DFT results

* ferric oxychloride (FeOCl) [P2/c], +1% uniaxial strain along [100], other dimensions held: rev-vdW-DF2 net magnetic moment μ 0.00 μ_B/atom